HSE06 at r²SCAN's lattice gives the scandium–hydrogen complex (Sc_Mg–H_i) in rock-salt MgO (C3v-symmetric defect, net charge 0) a bond length H-Sc (at the defect) of 1.723 Å.